Q: What does MACE-MPA-0 (machine-learned potential) give for Ti2Fe2Co2AlGa [P-4m2] (remark: without LO-TO splitting)?
A: The top zone-centre optical mode is 353 cm⁻¹.

Task: estimate the DFT (LDA) result for CsAg2TlSe2 [P-3m1].
Answer: atomic volume 26.5 Å³/atom

Task: estimate the DFT (r2SCAN) result for Li2RuO3 (lithium ruthenate) [Immm].
Answer: volumetric mass density 5.199 g/cm³, mean nearest-neighbour (NN) spacing 1.989 Å, lattice constant a 2.906 Å, cell parameter along the b axis 3.968 Å, c lattice constant 9.027 Å and avg. NN distance at the Ru site (6 neighbors) 2.010 Å

Task: estimate the evGW0@r2SCAN result for Ti3Ni3PtP4 [Cm].
Answer: calculated band gap 0.88 eV